the conversion of adsorbed cod and O into adsorbed cyclo[CH2CH2CHCHCH2CHCHCH] and OH on Rh(100) (cod: 1,5-cyclooctadiene) was studied in rev-vdW-DF2 (remark: not checked against measurements), where its reaction energy at infinite separation of the adsorbed species equals -0.57 eV.

Within HSE06, an O vacancy with added F near the interface of monoclinic HfO2(001) on amorphous SiO2 (0.6 Å into the a-SiO2 from interface 1) (remark: one site in one model; includes a wider rearrangement of the stack; its depth differs with its charge; not checked against measurements) is found to have a binding energy (positive if bound) relative to interstitial F 4.7 Å into the amorphous SiO2 (Fermi level at the CBM of monoclinic HfO2) of 0.61 eV.